DFT results

crystal  symmetry  case  method  remark  result
reaction Ru(hfac)2(CO)2* + O* → Ru(hfac)(CO)2* + CF3C(O)2CHC(CF3)O* on Ru(0001) precovered with 5.0 O per nm²  -  1.59 nm² cell, hfac: hexafluoroacetylacetonate  r2SCAN+rVV10//rev-vdW-DF2  the same calculation in rev-vdW-DF2 missed its lab check on clean surfaces' barriers; only an estimate, as no saddle converged; the clean surface's cell may differ in width; the clean surface's value is doubtful; it binds differently on the clean surface  energy of the transition state less that on the clean surface, both relative to the gas 2.24 eV
hexagonal wurtzite CdSe (P6₃mc) containing 4.9×10²⁰ Ga per cm³ on Cd sites, 2.78% of them  -  periodic array of neutral dopants, at the undoped r2SCAN+rVV10 lattice, no spin-orbit coupling  LAK on r2SCAN geometries  not checked against measurements  band velocity relative to the undoped band's (corrected for the array's band folding, at the Fermi surface) 0.95; spectral weight kept by the unfolded band (at the Fermi surface) 78 %; share of the band on Ga (at the Fermi surface) 11 %; share of the band on the replaced atom before doping (at the Fermi surface) 1.3 %
acac adsorbed on Ir(100)  -  acac: acetylacetonate  RPBE//rev-vdW-DF2  the same calculation in rev-vdW-DF2 missed its lab check  formation energy (against CH4(g), H2O(g) and H2(g)) 6.08 eV
HfO2  Pca2_1  carbon–fluorine defect pair (C_O–F_O), charge +2, spin 1/2, on the O site with 3 Hf at a mean 2.10 Å and the O site with 3 Hf at a mean 2.10 Å, about C1 symmetry, nucleus: O with 1 C at 1.43 Å and 2 Hf at 2.06 to 2.19 Å, 1.43 Å from the atom with the most spin  PBEsol on HSE06 geometries  the electron may be partly the host's own  isotropic ¹⁷O hyperfine coupling a -8.83 MHz; axial ¹⁷O hyperfine coupling b (A∥ = a + 2b) -24.0 MHz; quadrupole coupling eQVzz/h of ¹⁷O -6.33 MHz; net spin on the atom (in its Voronoi cell) 0.145 electrons